Simulation summary

## YV4P2 in P42/mnm
r²SCAN results
volume per atom: 15 A^3/atom